At the r2SCAN level, OsMgSr2Si2 (P4/nmm, #129) shows a magnetization M of 0.00 Bohr magnetons per atom.
At the r2SCAN level, PbAl2O4 (Cmcm) shows a theoretical band-gap energy of 3.68 eV.
At the r2SCAN level, the (011) surface of CoGe (Pnma) (slab: large) shows an Ead of H using r²SCAN of -0.43 eV, an Ead of S using r²SCAN of -1.32 eV and a difference in adsorption energies (H minus S) at the r²SCAN level of 0.89 eV.
According to r2SCAN, Gd3K3O5NH (Cm, #8) has a mean atomic volume of 15.8 Å³ per atom.
At the r2SCAN level, Co4Th7Ge2Si7 (P2_1/m, #11) shows a heat of formation of -0.72 eV/atom.
According to LDA, Zr6Sc2Mg2C3N7 (Cmmm, #65) has a theoretical band-gap energy of 0.00 eV.
According to HSE06, SrLi2S2 (P-3m1, #164) has a theoretical band-gap energy of 4.22 eV.
At the r2SCAN+rVV10 level, weberite-type Cd2Sb2O7 shows a heat of formation of -1.60 eV/atom.
According to r2SCAN, Fe2Al3 (I4/mmm) (no spin) has a mean atomic volume of 12.1 Å³ per atom.
According to PBEsol, Ti6O11 (C2/m, #12) has a fully quasi-harmonic average linear thermal expansivity at 300 K using the PBEsol functional of 8.7 ppm/K and a fraction of the positive contribution to thermal expansion canceled by modes with negative Grüneisen parameters at 300 K (PBEsol) of 3 %.
According to LDA, Y8SrSi9 (Cmcm, #63) has a heat of formation of -0.89 eV/atom.
At the r2SCAN level, a neutral vacancy on the Se sublattice (V_Se) in CaSr8BaSi4Se8 (R-3m, #166) shows a change in net magnetic moment per vacancy of 0.00 μ_B.
At the r2SCAN level, Ag2Pt4Rh2Ni3 (R-3m, #166) shows a B0 of 201 GPa.
At the r2SCAN level, PdSe (P4_2/mbc, #135) shows a magnetization M of 0.00 Bohr magnetons per atom.
At the r2SCAN level, the (310) surface of ScZr3O (Pm-3m) shows a specific surface energy of 1.75 J/m^2.
At the r2SCAN level, Pa2CaCO4 (R-3m, #166) shows a mean atomic volume of 14.4 Å³ per atom.
According to RPA, on RPBE's structures, VScTe2(11-20) (P-3m1, #164) (sites: 1) has an adsorption energy ΔE_ads of H at the random-phase approximation (RPA) level of -0.88 eV.
At the SCAN (on a learned potential's structures, which DFT didn't relax again where its forces were small, with any size correction from that potential's own relaxations) level, brownmillerite AlMnSr2O5 (ion: Cu, by: interstitial, directions: 1) shows a migration energy Em of Cu_i along the easiest route of 0.5 eV.
According to G0W0 with spin-orbit coupling, InZn2SbTe2 (Imm2, #44) has a theoretical band-gap energy of 1.33 eV.
According to HSEsol, Ag16Mg7PdSi8Se32 (P-42m) has a mean atomic volume of 24.4 Å³ per atom.
At the r2SCAN level, Li6OTe2 (Fm-3m) shows a B0 of 28 GPa.
At the r2SCAN level, Zr4CaO9 (C2/m, #12) shows a mean atomic volume of 12.4 Å³ per atom.
According to RPBE, ThNiN2 (I4/mcm, #140) (compare: mixture) has a RPBE band gap of 0.00 eV.
At the r2SCAN level, KSiAsTe (P2_1/c, #14) shows a magnetization M of 0.00 Bohr magnetons per atom.
According to r2SCAN, with faces that a learned potential relaxed and DFT didn't, Sn5Rh2NaK (I4/mcm, #140) (face: (0 0 1)) has a formation energy of a 5 nm nanoparticle from MLIP-relaxed slabs (no DFT relaxation) of -0.187 eV/atom.
According to the study of doping limits (r2SCAN, against HSE06's band edges), Ta2Ba2O7 (Cmcm, #63) has an n-type doping limit below the CBM of 0.14 eV and a p-type pinning energy relative to the VBM of 2.07 eV.
According to r2SCAN, pyrochlore Ti2Lu2O7 has a B0 of 211 GPa.
At the r2SCAN+rVV10 level, TcPtP8F24(310) (P-43m, #215) (remark: perhaps lowered by a distortion) shows a specific surface energy of 0.08 J/m^2.
According to vdW-DF3-opt2, B2S3 (Cm, #8) has a theoretical minimum direct band gap of 2.33 eV.
According to rev-vdW-DF2, Th2Cs2As3 (P-3m1, #164) has an energy barrier for interlayer sliding of 0.02 meV Å⁻² and a sliding energy barrier (higher value if there are two interlayer gaps) of 0.02 meV Å⁻².
At the RPBE level, the (112) surface of Ca2MgPd2 (Immm) (remark: on (112), next to Ca, Mg and Pd) shows a dissociative chemisorption energy of H2 with fragments on neighbouring sites at the RPBE level of -0.17 eV.
At the PBEsol level, TaHf4N4H (I4/m, #87) shows a B0 of 272 GPa.